First-principles data

Calculations on monoclinic VInF4 (space group No. 15) with r2SCAN+U yield an absolute value of eQV_zz/h at the vanadium nucleus of 9.79 MHz and a highest V NQR frequency of 2.04 MHz.